r2SCAN+rVV10 run on Au3Se5 (P1, No. 1) finished: electrons per atom (filled shells, Au 5d) = 9.4, band centre from the Fermi level (filled shells, Au 5d) = -4.48 eV, electrons per atom (filled shells, Se 4p) = 4.3, band centre from the Fermi level (filled shells, Se 4p) = -3.50 eV
r2SCAN run on Sr2ZnGaN (P2_1/m, No. 11) finished: electrons per atom (filled shells, N 2p) = 4.8, band centre from the Fermi level (filled shells, N 2p) = -1.92 eV
r2SCAN+U+rVV10 run on (NH4)2CrCl5·H2O (Pnma, No. 62) finished: electrons per atom (filled shells, N 2p) = 4.2, band centre from the valence band top (filled shells, N 2p) = -7.41 eV, electrons per atom (filled shells, H 1s) = 0.4, band centre from the valence band top (filled shells, H 1s) = -7.45 eV, electrons per atom (filled shells, Cr 3d) = 4.2, band centre from the valence band top (filled shells, Cr 3d) = -1.88 eV
r2SCAN run on CaLaRhGe2 (C2/m) finished: electrons per atom (filled shells, La 5d) = 2.0, band centre from the Fermi level (filled shells, La 5d) = -2.37 eV, electrons per atom (filled shells, La 4f) = 0.2, band centre from the Fermi level (filled shells, La 4f) = -1.42 eV, electrons per atom (filled shells, Rh 4d) = 8.5, band centre from the Fermi level (filled shells, Rh 4d) = -2.26 eV
r2SCAN run on wurtzite cadmium oxide finished: electrons per atom (filled shells, Cd 4d) = 9.9, band centre from the valence band top (filled shells, Cd 4d) = -6.50 eV, electrons per atom (filled shells, O 2p) = 5.3, band centre from the valence band top (filled shells, O 2p) = -1.96 eV
r2SCAN run on MgAgAu2 (Fm-3m, No. 225) finished: electrons per atom (filled shells, Ag 4d) = 9.9, band centre from the Fermi level (filled shells, Ag 4d) = -4.78 eV, electrons per atom (filled shells, Au 5d) = 9.8, band centre from the Fermi level (filled shells, Au 5d) = -4.62 eV
r2SCAN run on Hf3Pd2N (Cmmm) finished: electrons per atom (filled shells, Hf 5d) = 2.7, band centre from the Fermi level (filled shells, Hf 5d) = -2.73 eV, electrons per atom (filled shells, Pd 4d) = 9.2, band centre from the Fermi level (filled shells, Pd 4d) = -3.71 eV, electrons per atom (filled shells, N 2p) = 4.1, band centre from the Fermi level (filled shells, N 2p) = -5.27 eV
r2SCAN run on La2Ir4Ge3Sb (P-4m2, No. 115) finished: electrons per atom (filled shells, La 5d) = 2.1, band centre from the Fermi level (filled shells, La 5d) = -2.90 eV, electrons per atom (filled shells, La 4f) = 0.2, band centre from the Fermi level (filled shells, La 4f) = -2.03 eV, electrons per atom (filled shells, Ir 5d) = 8.1, band centre from the Fermi level (filled shells, Ir 5d) = -3.03 eV
r2SCAN run on Zr3Ag2 (I4/mmm) finished: electrons per atom (filled shells, Zr 4d) = 3.1, band centre from the Fermi level (filled shells, Zr 4d) = -1.50 eV, electrons per atom (filled shells, Ag 4d) = 9.7, band centre from the Fermi level (filled shells, Ag 4d) = -5.25 eV
r2SCAN run on NiRhZnGa (Pmmm, No. 47) finished: electrons per atom (filled shells, Ni 3d) = 9.0, band centre from the Fermi level (filled shells, Ni 3d) = -1.81 eV, electrons per atom (filled shells, Rh 4d) = 8.6, band centre from the Fermi level (filled shells, Rh 4d) = -2.89 eV, electrons per atom (filled shells, Zn 3d) = 10, band centre from the Fermi level (filled shells, Zn 3d) = -7.50 eV
r2SCAN run on Sc4Mg3Rh (P4/mmm, No. 123) finished: electrons per atom (filled shells, Sc 3d) = 2.0, band centre from the Fermi level (filled shells, Sc 3d) = -1.30 eV, electrons per atom (filled shells, Rh 4d) = 8.4, band centre from the Fermi level (filled shells, Rh 4d) = -2.88 eV
r2SCAN run on PtAuAl4 (P4/mmm, No. 123) finished: electrons per atom (filled shells, Pt 5d) = 9.0, band centre from the Fermi level (filled shells, Pt 5d) = -4.48 eV, electrons per atom (filled shells, Au 5d) = 9.5, band centre from the Fermi level (filled shells, Au 5d) = -6.17 eV, electrons per atom (filled shells, Al 3p) = 2.1, band centre from the Fermi level (filled shells, Al 3p) = -3.78 eV
r2SCAN+rVV10 run on C6H4CuN6O2 (P2_1/m, No. 11) finished: electrons per atom (filled shells, N 2p) = 3.3, band centre from the valence band top (filled shells, N 2p) = -4.75 eV, electrons per atom (filled shells, H 1s) = 0.6, band centre from the valence band top (filled shells, H 1s) = -6.46 eV
r2SCAN run on MgNi15Ge4 (P4/mmm, No. 123) finished: electrons per atom (filled shells, Ni 3d) = 8.9, band centre from the Fermi level (filled shells, Ni 3d) = -2.00 eV, electrons per atom (filled shells, Ge 4s) = 1.5, band centre from the Fermi level (filled shells, Ge 4s) = -9.78 eV, electrons per atom (filled shells, Ge 4p) = 3.1, band centre from the Fermi level (filled shells, Ge 4p) = -4.97 eV
r2SCAN run on NbRhPdAu (I-4m2, No. 119) finished: electrons per atom (filled shells, Au 5d) = 9.5, band centre from the Fermi level (filled shells, Au 5d) = -5.22 eV
r2SCAN run on Cu8Ge2Si (Immm, No. 71) finished: electrons per atom (filled shells, Si 3p) = 3.5, band centre from the Fermi level (filled shells, Si 3p) = -4.53 eV
r2SCAN run on Sr3PdGa3Ge2 (P-62m) finished: electrons per atom (filled shells, Ge 4s) = 1.6, band centre from the Fermi level (filled shells, Ge 4s) = -7.88 eV, electrons per atom (filled shells, Ge 4p) = 3.4, band centre from the Fermi level (filled shells, Ge 4p) = -1.64 eV
r2SCAN+rVV10 run on Sr2ScAlTe5 (Cmc21) finished: electrons per atom (filled shells, Sc 3d) = 1.6, band centre from the valence band top (filled shells, Sc 3d) = -1.97 eV, electrons per atom (filled shells, Al 3p) = 1.9, electrons per atom (filled shells, Te 5s) = 1.8, band centre from the valence band top (filled shells, Te 5s) = -10.49 eV, electrons per atom (filled shells, Te 5p) = 4.9
r2SCAN run on UAsTe (I4/mmm, No. 139) finished: electrons per atom (filled shells, U 6d) = 2.5, electrons per atom (filled shells, U 5f) = 3.0, band centre from the Fermi level (filled shells, U 5f) = -0.60 eV, electrons per atom (filled shells, As 4s) = 1.6, band centre from the Fermi level (filled shells, As 4s) = -10.77 eV, electrons per atom (filled shells, As 4p) = 3.2
r2SCAN run on V2CrPtN (P4/mmm) finished: electrons per atom (filled shells, N 2p) = 4.2, band centre from the Fermi level (filled shells, N 2p) = -6.11 eV
r2SCAN run on MoPd3Pt4 (I4/mmm, No. 139) finished: electrons per atom (filled shells, Mo 4d) = 5.0, band centre from the Fermi level (filled shells, Mo 4d) = -3.60 eV, electrons per atom (filled shells, Pd 4d) = 9.2, band centre from the Fermi level (filled shells, Pd 4d) = -2.94 eV, electrons per atom (filled shells, Pt 5d) = 8.9, band centre from the Fermi level (filled shells, Pt 5d) = -3.57 eV
r2SCAN run on YMg4Ir (Pmma, No. 51) finished: electrons per atom (filled shells, Y 4d) = 2.5, band centre from the Fermi level (filled shells, Y 4d) = -1.54 eV, electrons per atom (filled shells, Ir 5d) = 8.7, band centre from the Fermi level (filled shells, Ir 5d) = -2.46 eV
r2SCAN run on Ti4MoMn5 (P4/mmm, No. 123) finished: electrons per atom (filled shells, Ti 3d) = 3.0, band centre from the Fermi level (filled shells, Ti 3d) = -1.79 eV, electrons per atom (filled shells, Mo 4d) = 5.3, band centre from the Fermi level (filled shells, Mo 4d) = -3.13 eV, electrons per atom (filled shells, Mn 3d) = 5.9, band centre from the Fermi level (filled shells, Mn 3d) = -1.80 eV
r2SCAN+rVV10 run on Rb3Bi3UTe8 (R-3m) finished: electrons per atom (filled shells, Rb 4p) = 6.0, band centre from the valence band top (filled shells, Rb 4p) = -11.37 eV, electrons per atom (filled shells, Bi 6s) = 2.0, band centre from the valence band top (filled shells, Bi 6s) = -10.51 eV, electrons per atom (filled shells, Bi 6p) = 2.5, electrons per atom (filled shells, U 6d) = 2.4
r2SCAN run on Ir2Al2Si (P-3m1, No. 164) finished: electrons per atom (filled shells, Ir 5d) = 8.2, band centre from the Fermi level (filled shells, Ir 5d) = -3.45 eV, electrons per atom (filled shells, Al 3p) = 2.1, band centre from the Fermi level (filled shells, Al 3p) = -4.07 eV, electrons per atom (filled shells, Si 3p) = 2.6, band centre from the Fermi level (filled shells, Si 3p) = -4.92 eV
r2SCAN+rVV10 run on Rb3La3HfS8 (R-3m) finished: electrons per atom (filled shells, Rb 4p) = 6.0, band centre from the valence band top (filled shells, Rb 4p) = -9.81 eV, electrons per atom (filled shells, La 5d) = 1.7, electrons per atom (filled shells, La 4f) = 0.2, band centre from the valence band top (filled shells, La 4f) = -0.71 eV, electrons per atom (filled shells, Hf 5d) = 2.5
r2SCAN run on Y2PtZn5 (Cmcm) finished: electrons per atom (filled shells, Y 4d) = 2.5, band centre from the Fermi level (filled shells, Y 4d) = -2.30 eV, electrons per atom (filled shells, Pt 5d) = 9.1, band centre from the Fermi level (filled shells, Pt 5d) = -3.28 eV, electrons per atom (filled shells, Zn 3d) = 10, band centre from the Fermi level (filled shells, Zn 3d) = -7.47 eV
r2SCAN run on Ni2Rh4Sn2B (I4/mmm, No. 139) finished: electrons per atom (filled shells, Sn 5p) = 2.5, band centre from the Fermi level (filled shells, Sn 5p) = -4.36 eV, electrons per atom (filled shells, B 2p) = 2.4, band centre from the Fermi level (filled shells, B 2p) = -5.06 eV
r2SCAN run on Nb2Co3B2 (C2/m, No. 12) finished: electrons per atom (filled shells, Nb 4d) = 4.2, band centre from the Fermi level (filled shells, Nb 4d) = -3.08 eV, electrons per atom (filled shells, Co 3d) = 7.7, band centre from the Fermi level (filled shells, Co 3d) = -2.62 eV, electrons per atom (filled shells, B 2p) = 2.7, band centre from the Fermi level (filled shells, B 2p) = -4.06 eV
r2SCAN run on La3Zn4Ga2 (C2/m, No. 12) finished: electrons per atom (filled shells, Ga 4s) = 1.3, band centre from the Fermi level (filled shells, Ga 4s) = -6.07 eV, electrons per atom (filled shells, Ga 4p) = 2.8, band centre from the Fermi level (filled shells, Ga 4p) = -1.60 eV
r2SCAN run on ScMgCuAu (F-43m) finished: electrons per atom (filled shells, Sc 3d) = 2.1, band centre from the Fermi level (filled shells, Sc 3d) = -2.12 eV, electrons per atom (filled shells, Cu 3d) = 9.8, band centre from the Fermi level (filled shells, Cu 3d) = -3.02 eV, electrons per atom (filled shells, Au 5d) = 9.6, band centre from the Fermi level (filled shells, Au 5d) = -5.30 eV
r2SCAN+rVV10 run on Ca4SbTe2I (I4/mmm, No. 139) finished: electrons per atom (filled shells, Te 5p) = 5.4, band centre from the valence band top (filled shells, Te 5p) = -2.14 eV, electrons per atom (filled shells, I 5p) = 5.7, band centre from the valence band top (filled shells, I 5p) = -4.36 eV